## second transition state for cleavage of the Ga–P bond in the GaP cluster model Ga(OH)2(H2O)-PH2 by OH⁻ in water, 4 further explicit waters, etchant at 1 mol/L, hydrolysis; at this point: H transfer
ωB97M-V/SMD//B3LYP-D4 results
intrinsic atomic orbital charge on the central Ga: 1.36 e
intrinsic atomic orbital charge on the leaving P: -0.53 e